Computed values

At the BEEF-vdW level, the (100) surface plane of tetragonal ScCo₄Sb₂ (scandium cobalt antimonide) (P4₂/mnm) (d_slab = 10.9 Å) shows an electron work function of 4.67 eV.
At the GGA-PBEsol level, orthorhombic Ti-Ta-W compound TiTa₆W₅ (Immm) shows a lowest zone-center optical phonon frequency (negative if imaginary) of 110.5 cm^-1.